First-principles data

Compound & Space group & Case & Method & Remark & Result \\
\hline
diamond cubic silicon & Fd$\bar{3}$m, No. 227 & As at an interstitial site, charge -1, atom: Si with 1 As at 2.26 Å and 3 Si at 2.29 to 2.37 Å, 2.3 Å from the defect & PBEsol ΔSCF on r2SCAN geometries & such values missed their lab check; one k-point can split like atoms by about 0.3 eV; the frozen core may make Si's shifts 10 to 20% too large & Si 2p BE shift vs. pristine crystal -0.65 eV \\
gas-phase reaction MgCl(NEt2) → MgCl + NEt2 & - & - & a collision-limit estimate on ωB97M-V//PBE0-D3(BJ) & not checked against measurements & maximum possible log10 k∞ at 200 °C, k∞ in s⁻¹ -14.5; maximum possible log10 k∞ at 300 °C, k∞ in s⁻¹ -8.7; maximum possible log10 k∞ at 400 °C, k∞ in s⁻¹ -4.7 \\